{"compound": "a-Ga-Zn-O (cation ratio Ga:Zn = 1:2)", "system": "O atom (bonded to 4 Zn; 3.19 Å from the defect) at an O vacancy (charge 0; the missing O was bonded to 1 Ga and 2 Zn; nearest metals Ga at 1.5 Å, Zn at 1.5 Å, Zn at 1.9 Å, Ga at 3.0 Å and Zn at 3.3 Å)", "method": "LAK on r²SCAN geometries", "remark": "such values missed their lab check; a learned potential made the glass", "¹⁷O QCC (C_Q) [MHz]": 0.47}
{"compound": "amorphous multicomponent oxide with In, Ga and Zn cations in a mole ratio of 2:3:1", "system": "O atom (bonded to 2 In, 1 Ga and 1 Zn at 1.93 to 2.40 Å), pristine, quenched model 7", "method": "r²SCAN", "remark": "such values missed their lab check; a learned potential made the glass", "¹⁷O QCC (C_Q) [MHz]": -2.27, "electric field gradient asymmetry parameter": 0.75}
{"compound": "amorphous multicomponent oxide with In, Ga and Zn cations in a mole ratio of 1:3:6", "system": "O atom (bonded to 5 Zn; 2.78 Å from the defect) at an O vacancy holding one H (charge -1; as H on metal; the missing O was bonded to 1 Ga and 3 Zn; nearest metals Zn at 1.5 Å, Ga at 1.7 Å, Zn at 2.0 Å, Zn at 2.3 Å and Ga at 3.5 Å)", "method": "HSE06 on r²SCAN geometries", "remark": "such values missed their lab check; a learned potential made the glass; metals trap two of the electrons, and in HSE06 such forms are almost never as stable as charge +1", "¹⁷O QCC (C_Q) [MHz]": 3.64}
{"compound": "amorphous In2O3", "system": "O atom (bonded to 3 In; to 4 In without the defect; 2.77 Å from the defect) at interstitial H (charge -1; as a hydroxyl; nearest metals In at 2.5 Å, In at 2.7 Å, In at 2.8 Å, In at 2.9 Å and In at 2.9 Å)", "method": "HSE06 on r²SCAN geometries", "remark": "such values missed their lab check; a learned potential made the glass; it may ionize in a larger cell; metals trap two of the electrons, and in HSE06 such forms are almost never as stable as charge +1; includes a lasting rearrangement of the glass", "¹⁷O QCC (C_Q) [MHz]": 5.45}
{"compound": "a-In-Ga-O (cation ratio In:Ga = 1:5)", "system": "O atom (bonded to 3 Ga; 2.79 Å from the defect) at an O vacancy (charge +2; the missing O was bonded to 2 Ga; nearest metals Ga at 2.7 Å, Ga at 2.7 Å, Ga at 2.9 Å, Ga at 2.9 Å and Ga at 3.4 Å)", "method": "LAK on r²SCAN geometries", "remark": "such values missed their lab check; a learned potential made the glass; includes a lasting rearrangement of the glass", "¹⁷O QCC (C_Q) [MHz]": 5.45}
{"compound": "a-Ga-Zn-O (cation ratio Ga:Zn = 5:1)", "system": "O atom (bonded to 2 Ga and 1 Zn; to 3 Ga and 1 Zn without the defect; 2.73 Å from the defect) at interstitial H (charge -1; as H on metal; nearest metals Ga at 1.6 Å, Ga at 1.6 Å, Ga at 2.9 Å, Ga at 3.0 Å and Ga at 3.3 Å)", "method": "HSE06 on r²SCAN geometries", "remark": "such values missed their lab check; a learned potential made the glass; usually not the lowest form at this charge", "¹⁷O QCC (C_Q) [MHz]": 3.68}
{"compound": "amorphous In-Zn oxide (In:Zn = 1:5)", "system": "O atom (bonded to 2 In and 2 Zn; 3.02 Å from the defect) at an O vacancy holding one H (charge +1; as H on metal; the missing O was bonded to 4 Zn; nearest metals Zn at 1.9 Å, Zn at 2.0 Å, Zn at 2.1 Å, Zn at 2.1 Å and Zn at 3.5 Å)", "method": "LAK on r²SCAN geometries", "remark": "such values missed their lab check; a learned potential made the glass", "¹⁷O QCC (C_Q) [MHz]": 2.47}
{"compound": "a-In-Zn-O (cation ratio In:Zn = 2:1)", "system": "O atom (bonded to 4 In; 3.84 Å from the defect) at an O vacancy with one H 4.4 Å away (charge -1; as H on metal; the missing O was bonded to 2 In and 2 Zn; the metals nearest to the vacant site are In at 1.8 Å, In at 2.0 Å, Zn at 2.2 Å, Zn at 3.2 Å and In at 3.5 Å)", "method": "HSE06 on r²SCAN geometries", "remark": "such values missed their lab check; a learned potential made the glass; the structure isn't a minimum in HSE06; it may ionize in a larger cell; metals trap two of the electrons, and in HSE06 such forms are almost never as stable as charge +1", "¹⁷O QCC (C_Q) [MHz]": -2.98}
{"compound": "amorphous In-Zn oxide (In:Zn = 5:1)", "system": "O atom (bonded to 2 In and 2 Zn; 3.90 Å from the defect) at an O vacancy (charge 0; the missing O was bonded to 3 In; nearest metals In at 1.8 Å, In at 1.9 Å, In at 2.2 Å, Zn at 3.4 Å and Zn at 3.5 Å)", "method": "HSE06 on r²SCAN geometries", "remark": "such values missed their lab check; a learned potential made the glass; it may ionize in a larger cell; includes a lasting rearrangement of the glass", "¹⁷O QCC (C_Q) [MHz]": 3.64}
{"compound": "amorphous multicomponent oxide with In, Ga and Zn cations in a mole ratio of 1:3:2", "system": "O atom (bonded to 2 Ga and 1 Zn; 3.98 Å from the defect) at an O vacancy holding two H (charge +2; as one H on metal and a hydroxyl; the missing O was bonded to 1 Ga and 3 Zn; nearest metals Zn at 1.8 Å, Zn at 1.9 Å, Ga at 2.2 Å, Zn at 2.9 Å and Ga at 3.3 Å)", "method": "HSE06 on r²SCAN geometries", "remark": "such values missed their lab check; a learned potential made the glass", "¹⁷O QCC (C_Q) [MHz]": 5.71}
{"compound": "a-In-Ga-O (cation ratio In:Ga = 3:1)", "system": "O atom (bonded to 3 In and 1 Ga; 3.93 Å from the defect) at interstitial H (charge +1; as a hydroxyl; nearest metals In at 2.4 Å, In at 2.6 Å, Ga at 2.8 Å, In at 2.8 Å and In at 3.0 Å)", "method": "LAK on r²SCAN geometries", "remark": "such values missed their lab check; a learned potential made the glass; includes a lasting rearrangement of the glass", "¹⁷O QCC (C_Q) [MHz]": 1.74}
{"compound": "amorphous multicomponent oxide with In, Ga and Zn cations in a mole ratio of 4:1:1", "system": "O atom (bonded to 3 In and 1 Zn at 1.97 to 2.17 Å), pristine, quenched model 6", "method": "HSE06 on r²SCAN geometries", "remark": "such values missed their lab check; a learned potential made the glass", "¹⁷O QCC (C_Q) [MHz]": 2.03}
{"compound": "amorphous multicomponent oxide with In, Ga and Zn cations in a mole ratio of 3:1:1", "system": "O atom (bonded to 2 In and 1 Ga; 2.40 Å from the defect) at an O vacancy with one H 2.9 Å away (charge -1; as H on metal; the missing O was bonded to 2 In, 1 Ga and 1 Zn; the metals nearest to the vacant site are Ga at 1.4 Å, In at 2.0 Å, In at 2.2 Å, Zn at 2.4 Å and Ga at 3.2 Å)", "method": "HSE06 on r²SCAN geometries", "remark": "such values missed their lab check; a learned potential made the glass; the structure isn't a minimum in HSE06; it may ionize in a larger cell; metals trap two of the electrons, and in HSE06 such forms are almost never as stable as charge +1", "¹⁷O QCC (C_Q) [MHz]": 5.78}
{"compound": "a-In-Ga-O (cation ratio In:Ga = 1:1)", "system": "O atom (bonded to 2 In and 1 Ga; 2.63 Å from the defect) at an O vacancy holding two H (charge +2; as one H on metal and a hydroxyl; the missing O was bonded to 2 In and 2 Ga; nearest metals Ga at 2.0 Å, In at 2.3 Å, Ga at 2.3 Å, In at 3.0 Å and In at 3.3 Å)", "method": "r²SCAN", "remark": "such values missed their lab check; a learned potential made the glass", "¹⁷O QCC (C_Q) [MHz]": 6.00, "electric field gradient asymmetry parameter": 0.56}
{"compound": "amorphous Ga-Zn oxide (Ga:Zn = 1:5)", "system": "O atom (bonded to 4 Zn; 3.07 Å from the defect) at interstitial H (charge +1; as a hydroxyl; nearest metals Zn at 2.4 Å, Zn at 2.4 Å, Zn at 2.5 Å, Zn at 2.6 Å and Zn at 2.8 Å)", "method": "HSE06 on r²SCAN geometries", "remark": "such values missed their lab check; a learned potential made the glass; includes a lasting rearrangement of the glass", "¹⁷O QCC (C_Q) [MHz]": 3.74}
{"compound": "amorphous In-Zn oxide (In:Zn = 1:3)", "system": "O atom (bonded to 1 In and 3 Zn; to 1 In and 2 Zn without the defect; 2.74 Å from the defect) at an O vacancy (charge 0; the missing O was bonded to 4 Zn; nearest metals Zn at 1.6 Å, Zn at 1.8 Å, Zn at 1.9 Å, Zn at 2.1 Å and Zn at 3.5 Å)", "method": "HSE06 on r²SCAN geometries", "remark": "such values missed their lab check; a learned potential made the glass", "¹⁷O QCC (C_Q) [MHz]": 5.35}
{"compound": "a-In-Ga-O (cation ratio In:Ga = 2:1)", "system": "O atom (bonded to 4 In; 3.82 Å from the defect) at an O vacancy holding one H (charge -1; as H on metal; the missing O was bonded to 2 In and 1 Ga; nearest metals Ga at 1.5 Å, In at 2.0 Å, In at 2.6 Å, In at 3.2 Å and Ga at 3.2 Å)", "method": "LAK on r²SCAN geometries", "remark": "such values missed their lab check; a learned potential made the glass; it may ionize in a larger cell; metals trap two of the electrons, and in HSE06 such forms are almost never as stable as charge +1", "¹⁷O QCC (C_Q) [MHz]": -2.59}
{"compound": "a-InGaZnO4 at a low density of 5.53 g/cm³", "system": "O atom (bonded to 1 In and 2 Ga; to 2 In and 2 Ga without the defect; 3.72 Å from the defect) at an O vacancy with one H 2.6 Å away (charge -1; as H on metal; the missing O was bonded to 2 In and 1 Zn; the metals nearest to the vacant site are In at 1.5 Å, In at 1.9 Å, Zn at 3.3 Å, Zn at 3.4 Å and Zn at 3.5 Å)", "method": "r²SCAN", "remark": "such values missed their lab check; a learned potential made the glass; the structure isn't a minimum in HSE06; metals trap two of the electrons, and in HSE06 such forms are almost never as stable as charge +1", "¹⁷O QCC (C_Q) [MHz]": 3.30, "electric field gradient asymmetry parameter": 0.38}
{"compound": "amorphous multicomponent oxide with In, Ga and Zn cations in a mole ratio of 2:1:1", "system": "O atom (bonded to 1 In, 1 Ga and 2 Zn at 1.87 to 2.22 Å), pristine, quenched model 8", "method": "HSE06 on r²SCAN geometries", "remark": "such values missed their lab check; a learned potential made the glass; the sign means little, as η is near 1", "¹⁷O QCC (C_Q) [MHz]": -3.20}
{"compound": "amorphous multicomponent oxide with In, Ga and Zn cations in a mole ratio of 3:2:1", "system": "O atom (bonded to 1 In and 2 Ga; 2.74 Å from the defect) at interstitial H (charge -1; as a hydroxyl; nearest metals In at 2.6 Å, In at 2.6 Å, Ga at 2.7 Å, In at 2.7 Å and Ga at 3.0 Å)", "method": "HSE06 on r²SCAN geometries", "remark": "such values missed their lab check; a learned potential made the glass; it may ionize in a larger cell; metals trap two of the electrons, and in HSE06 such forms are almost never as stable as charge +1", "¹⁷O QCC (C_Q) [MHz]": 6.60}
{"compound": "amorphous multicomponent oxide with In, Ga and Zn cations in a mole ratio of 2:1:3", "system": "O atom (bonded to 1 In, 1 Ga and 1 Zn; 3.88 Å from the defect) at an O vacancy holding one H (charge +1; as H on metal; the missing O was bonded to 1 In and 2 Zn; nearest metals Zn at 1.8 Å, In at 2.0 Å, Zn at 2.6 Å, Zn at 3.4 Å and Zn at 3.4 Å)", "method": "r²SCAN", "remark": "such values missed their lab check; a learned potential made the glass", "¹⁷O QCC (C_Q) [MHz]": 4.94, "electric field gradient asymmetry parameter": 0.50}
{"compound": "amorphous multicomponent oxide with In, Ga and Zn cations in a mole ratio of 5:1:6", "system": "O atom (bonded to 1 In, 1 Ga and 2 Zn; 3.49 Å from the defect) at an O vacancy (charge 0; the missing O was bonded to 4 Zn; nearest metals Zn at 1.6 Å, Zn at 1.6 Å, Zn at 1.7 Å, Zn at 2.1 Å and Ga at 3.5 Å)", "method": "HSE06 on r²SCAN geometries", "remark": "such values missed their lab check; a learned potential made the glass", "¹⁷O QCC (C_Q) [MHz]": 2.22}
{"compound": "amorphous In-Zn oxide (In:Zn = 1:2)", "system": "O atom (bonded to 1 In and 3 Zn; 3.76 Å from the defect) at interstitial H (charge +1; as a hydroxyl; nearest metals Zn at 2.3 Å, In at 2.5 Å, In at 2.6 Å, In at 2.8 Å and In at 2.9 Å)", "method": "LAK on r²SCAN geometries", "remark": "such values missed their lab check; a learned potential made the glass; the sign means little, as η is near 1", "¹⁷O QCC (C_Q) [MHz]": 2.38}
{"compound": "amorphous In-Zn oxide (In:Zn = 1:1)", "system": "O atom (bonded to 2 In and 2 Zn at 2.00 to 2.20 Å), defect-free, quenched sample 6", "method": "r²SCAN", "remark": "such values missed their lab check; a learned potential made the glass", "¹⁷O QCC (C_Q) [MHz]": 3.42, "electric field gradient asymmetry parameter": 0.49}
{"compound": "a-Ga-Zn-O (cation ratio Ga:Zn = 2:1)", "system": "O atom (bonded to 2 Ga and 2 Zn; 3.72 Å from the defect) at an O vacancy holding two H (charge +2; as one H on metal and a hydroxyl; the missing O was bonded to 2 Ga and 1 Zn; nearest metals Zn at 1.7 Å, Ga at 1.8 Å, Ga at 3.1 Å, Ga at 3.3 Å and Ga at 3.3 Å)", "method": "HSE06 on r²SCAN geometries", "remark": "such values missed their lab check; a learned potential made the glass; includes a lasting rearrangement of the glass", "¹⁷O QCC (C_Q) [MHz]": 3.53}
{"compound": "amorphous multicomponent oxide with In, Ga and Zn cations in a mole ratio of 1:1:2", "system": "O atom (bonded to 2 In and 2 Zn; to 2 In and 1 Zn without the defect; 1.81 Å from the defect) at an O vacancy (charge +2; the missing O was bonded to 2 In and 2 Zn; nearest metals Zn at 1.8 Å, In at 2.3 Å, In at 2.3 Å, Zn at 2.8 Å and Ga at 3.3 Å)", "method": "HSE06 on r²SCAN geometries", "remark": "such values missed their lab check; a learned potential made the glass; the sign means little, as η is near 1", "¹⁷O QCC (C_Q) [MHz]": 2.52}
{"compound": "amorphous multicomponent oxide with In, Ga and Zn cations in a mole ratio of 1:1:4", "system": "O atom (bonded to 1 Ga and 2 Zn at 1.85 to 1.99 Å), pristine, quenched model 6", "method": "HSE06 on r²SCAN geometries", "remark": "such values missed their lab check; a learned potential made the glass; the sign means little, as η is near 1", "¹⁷O QCC (C_Q) [MHz]": 3.52}
{"compound": "amorphous In-Ga-Zn oxide (In:Ga:Zn = 1:4:1)", "system": "O atom (bonded to 1 In and 2 Ga at 1.84 to 2.12 Å), defect-free, quenched sample 6", "method": "r²SCAN", "remark": "such values missed their lab check; a learned potential made the glass; the sign means little, as η is near 1", "¹⁷O QCC (C_Q) [MHz]": 4.55, "electric field gradient asymmetry parameter": 0.93}
{"compound": "amorphous Ga2O3", "system": "O atom (bonded to 3 Ga at 1.85 to 2.05 Å), pristine, quenched model 8", "method": "HSE06 on r²SCAN geometries", "remark": "such values missed their lab check; a learned potential made the glass", "¹⁷O QCC (C_Q) [MHz]": 6.26}
{"compound": "amorphous multicomponent oxide with In, Ga and Zn cations in a mole ratio of 4:2:3", "system": "O atom (bonded to 2 In and 1 Zn; 3.70 Å from the defect) at an O vacancy (charge +2; the missing O was bonded to 4 In; nearest metals In at 2.3 Å, In at 2.5 Å, In at 2.6 Å, Zn at 3.2 Å and In at 3.4 Å)", "method": "HSE06 on r²SCAN geometries", "remark": "such values missed their lab check; a learned potential made the glass", "¹⁷O QCC (C_Q) [MHz]": 5.28}
{"compound": "a-In-Ga-O (cation ratio In:Ga = 1:2)", "system": "O atom (bonded to 3 In and 1 Ga; 3.24 Å from the defect) at interstitial H (charge +1; as a hydroxyl; nearest metals In at 2.5 Å, In at 2.5 Å, In at 2.7 Å, Ga at 2.7 Å and Ga at 2.7 Å)", "method": "r²SCAN", "remark": "such values missed their lab check; a learned potential made the glass", "¹⁷O QCC (C_Q) [MHz]": -1.81, "electric field gradient asymmetry parameter": 0.86}